Simulation summary

compound & symmetry & system & functional & remark & result \\
\hline
Zr2AgIn & P4/mmm & - & HISS & - & theoretical band gap 0.00 eV \\
Zr2TiVN4 (11-20) & No. 160 & 4.6 Å film & DFT (PBEsol) & - & theoretical band gap 0.00 eV \\
Cs2UI4Br2 & No. 139 & - & DFT (PBEsol) & - & formation energy -1.47 eV/atom \\
TiCoNi4Al4 & Cm & (010) surface, 4.1 Å film & DFT (r2SCAN) & - & work function 4.77 eV \\
CsICl6 (11-20) & No. 166 & 5.0 Å film & DFT (r2SCAN) & - & electron affinity 5.14 eV \\
NaGaBr4 & Pnma & neutral Na vacancy, 24-atom cell & DFT (r2SCAN) & - & mean outward shift of the defect site's first shell of neighbours 0.008 Å; largest shift of a host atom 0.115 Å \\
La2FeAlO6 & C2/m & Si substituting for Al, 1 in 4 & DFT (PBEsol) & not the ground state & substitution energy 0.42 eV \\
BaRuPtO6 & P312 & - & PBEsol+DMFT & - & largest lasting moment of a d shell in the paramagnet 1.613 μB; largest instantaneous moment of a d shell 2.189 μB \\